formula; symmetry; case; theory; V/N [Å³ per atom]
tetragonal AgInAu8La2; P-4m2, No. 115; superlattice, 2/2 stacking; PET-OMat-S (machine-learned potential); 21.3